Computed values

* NiP2O7 [C2, no. 5]: r2SCAN+U net magnetic moment μ 0.00 Bohr magnetons per atom
* La6MnSb2 [P-62m], 121Sb Mössbauer spectrum: r2SCAN+rVV10 Sb isomer shift δ (vs. InSb) 1.37 mm/s, Sb quadrupole coupling constant -0.73 mm/s, V_zz at the Sb nucleus 1.67 ×10²¹ V/m², Sb quadrupolar asymmetry parameter η_Q 0.00
* intermetallic La3Rh4In7 [C2/m, no. 12]: r2SCAN imaginary part of the dielectric constant due to interband transitions at 3 eV 11, imaginary part of the dielectric constant due to interband transitions at 5 eV 6.9
* intermetallic Hf2TaCo [P4/mmm, no. 123]: r2SCAN imaginary part of the dielectric constant due to interband transitions at 3 eV 16, imaginary part of the dielectric constant due to interband transitions at 5 eV 11
* strontium iridium copper silicide SrIrCuSi2 [I-4m2, no. 119]: r2SCAN density of states at the Fermi level with spin-orbit coupling 0.41 per eV per atom
* ZnVAs2O7 [P21/c]: HSE06 theoretical smallest direct gap 3.64 eV
* LaIrI [P-3m1]: r2SCAN+rVV10 ω_p 1.13 eV, rms electron group velocity at E_F 2.50 ×10⁵ m/s, resistivity–mean free path product (ρλ) 104 ×10⁻¹⁶ Ω m², minimum plasma energy ħω_p 0.67 eV, maximum plasma frequency 1.30 eV, figure of merit ρλ along the optimal transport axis 77.4 ×10⁻¹⁶ Ω m²
* magnesium indium selenide Mg2In2Se5 [P-3m1, no. 164]: r2SCAN+rVV10 effective mass of holes in the a–b plane 1.3 m₀
* hafnium nickel arsenide HfNi4As2 [P42/mnm, no. 136]: r2SCAN lightness in the CIE L*a*b* color space 73, CIE a* -1, b* 2, C*_ab 2
* strontium gallium arsenide SrGaAs [Pnma, no. 62]: r2SCAN+rVV10 reflectance at 450 nm 44 %, reflectance at 550 nm 41 %, reflectance at 633 nm 40 %, reflectance at 650 nm 40 %
* lithium cobalt hydride Li4CoH6 [P4/mnc, no. 128]: r2SCAN mean atoms-in-molecules (AIM) charge on Li 0.88 e, mean atoms-in-molecules (AIM) charge on Co 0.15 e, mean atoms-in-molecules (AIM) charge on H -0.61 e
* KSb2 [C2/m]: r2SCAN+rVV10 44 component of the elastic stiffness tensor in Voigt notation 5.8 GPa, 55 component of the elastic stiffness tensor in Voigt notation 7.5 GPa, 66 component of the elastic stiffness tensor in Voigt notation 26.2 GPa, 15 component of the elastic stiffness tensor in Voigt notation 0.6 GPa, 25 component of the elastic stiffness tensor in Voigt notation 0.3 GPa, 35 component of the elastic stiffness tensor in Voigt notation 0.0 GPa